DFT results

At the r2SCAN+rVV10 level, the band of the antisymmetric deformation of CH3 bonded to Si (6 modes per cell) at the reacting site after the step N-H* + SiMe3(NMe2) → N-SiMe3* + HNMe2 on α-cristobalite SiO2(101) slab bearing 4.9 NH2 per square nanometer of surface (supercell cross-section 1.6 nm²) (remark: such values missed their lab check in r2SCAN+rVV10; one of several forms of this termination; the product may have lower forms) shows a harmonic wavenumber of the lowest mode in the band of 1432 1/cm and a harmonic frequency ω of the band's highest-frequency mode of 1457 1/cm.
At the r2SCAN+rVV10 level, the band of the umbrella of CH3 bonded to Si (3 modes per cell) at the reacting site after the step Si-H* + SiMe3(NMe2) → Si-SiMe3* + HNMe2 on (2×1)-reconstructed Si(100) surface with each dimer atom capped by a single H (supercell cross-section 1.2 nm²) (remark: the product may have lower forms) shows a harmonic wavenumber of the lowest mode in the band of 1253 1/cm and a harmonic frequency ω of the band's highest-frequency mode of 1266 1/cm.
According to r2SCAN+rVV10, the band of the rock of CH3 bonded to Si (mixed with the wag of SiH2 bonded to C and Ge; 2 modes per cell) at the reacting site after the step SiH3CH3(g) → SiH2CH3* + H* (at two bonded surface atoms (bare Ge and bare Ge)) on otherwise hydrogen-terminated Ge(110) surface (supercell cross-section 1.4 nm²) (remark: the product may have lower forms) has a harmonic wavenumber of the lowest mode in the band of 861 1/cm and a harmonic frequency ω of the band's highest-frequency mode of 884 1/cm.
At the r2SCAN+rVV10 level, the band of the rock of CH3 bonded to O (mixed with the bend of NH bonded to two Si; 7 modes per cell) at the reacting site after the step N-H* + Hf(OMe)4 → N-Hf(OMe)3* + MeOH on β-Si3N4(0001) with 6.0 NH2 and 6.0 NH per nm² (1.5 nm² cell) (remark: such values missed their lab check in r2SCAN+rVV10; the product may have lower forms) shows a harmonic wavenumber of the lowest mode in the band of 1169 1/cm and a harmonic frequency ω of the band's highest-frequency mode of 1182 1/cm.